Crystal	System	Theory	Remark	Zn 2p core-level binding energy shift relative to the Zn average in the defect-free film [eV]
a-InGaZnO4 model prepared by cooling at 3 K/ps	Zn atom (neighbours O at 1.85, 1.94, 2.06 and 2.08 Å; nearest metal In at 2.98 Å), quenched, defect-free, sample ID 7	HSE06 ΔSCF on r²SCAN geometries	not checked against measurements; a learned potential made the glass	0.34